Simulation summary

Si by MPB, on r2SCAN with the gap of HSE06 (remark: the shortest wavelength that was tried) => minimum wavelength for anomalous GVD in a waveguide 1207 nm
Hf5MnZn4 (P4/mmm) by DFT-r2SCAN => theoretical density 11.63 g/cm³, energy relative to competing phases 19 meV per atom, cohesive energy E$_c$ 4.31 eV per atom, DOS at E$_F$ 0.32 per eV per atom
Ga$_2$InN$_3$ (#36) by DFT-HSE06 => computed band gap E$_g$ 2.15 eV
Li2CdGeS4 (Pmn21), temperature: 300 by DFT-r2SCAN => largest principal value of the r2SCAN BTE lattice thermal conductivity tensor at room temperature 6.10 W/(m·K), average lattice thermal conductivity κ$_L$ at room temperature without isotope scattering (Boltzmann transport equation, r2SCAN) 5.01 W/(m·K), four-phonon contribution to the total scattering rate of heat-carrying phonons at room temperature (BTE, r2SCAN) 10.0 %, phonon MFP at 50% of cumulative κ$_L$ at room temperature from the Boltzmann transport equation with r2SCAN 110.7 nm, phononic thermal conductivity κ$_{ph}$ parallel to the crystallographic a axis at room temperature from the BTE at the r2SCAN level 6.10 W/(m·K), lattice thermal conductivity along the b axis at room temperature (BTE, r2SCAN) 3.58 W/(m·K)
beta-NiC$_2$O$_4$, (010) surface plane by r2SCAN+U => γ$_{surf}$ 0.38 J/m2
AgMg2InTe4 (I-42m) by r2SCAN+rVV10 with the gap of HSE06, with independent particles => maximum principal index of refraction at λ = 1550 nm 2.61
wurtzite-derived Mg$_2$SbN$_3$ by DFT-r2SCAN => high-frequency dielectric constant ε$_∞$ (r2SCAN) 4.99
CdSbS$_2$Br (#12) by AMSET without the carriers' screening of phonons (r2SCAN's bands fitted to HSE06's, with spin-orbit coupling) => hole mobility at 600 K (AMSET) 2 cm²/Vs, peak thermoelectric power factor (PF) for holes calculated with AMSET at 600 K 4.3 μW/(cm K²), Seebeck coefficient calculated with AMSET at 600 K and a hole concentration of 10¹⁹ cm⁻³ 515 μV/K, peak p-type ZT at 600 K with an assumed lattice thermal conductivity 0.22, hole mobility μ$_h$ at 600 K along the second-highest-mobility axis (AMSET) 1 cm²/Vs, polar optical phonon scattering rate of holes in the pure crystal at 600 K 645.6 per ps
HgMgGe$_2$P$_4$ (#82) by evGW0 from r2SCAN => minimum direct band gap (evGW0) 1.94 eV
Mg$_4$Te$_3$Se (#215), (211) surface plane by r2SCAN+rVV10 => γ$_{surf}$ 0.67 J/m2
GaMnSm$_3$S$_7$ (#173) by DFT-r2SCAN => phonon MFP at 50% of cumulative κ$_L$ at room temperature from the Boltzmann transport equation with r2SCAN 48.1 nm, four-phonon contribution to the total scattering rate of heat-carrying phonons at room temperature (BTE, r2SCAN) 4.0 %
CaGeTe$_2$ (#6) by Boltzmann equation in r2SCAN => off-diagonal fraction κ$_{OD}$/κ$_L$ at room temperature (BTE, r2SCAN) 1.65 %, ratio of maximum to minimum directional lattice thermal conductivity at room temperature from the Boltzmann transport equation with the r2SCAN functional 2.01, minimum over directions of the lattice thermal conductivity κ$_l$ at room temperature from r2SCAN Boltzmann transport 2.30 W/(m·K), mean fractional phonon linewidth at room temperature from r²SCAN Boltzmann transport calculations 1.72 %, mean phonon thermal conductivity at room temperature calculated with the r2SCAN functional 3.33 W/(m·K)